Calculated properties

r2SCAN on r2SCAN+rVV10 geometries gives a surface Mo atom (bonded to H, O and 10 Mo; 1.1 Å below the adsorbate-free surface's top heavy atom) beside reacted HF (split into F (on Mo) and H (on Mo)) on Mo(110), with half a layer of O in threefold hollows (2×1) (coverage 0.89 per nm²) (remark: other products may be lower) a Q_Bader of Mo (ground state) of 0.51 e and a Bader charge of Mo with the core hole (hole charge included) of 0.06 e.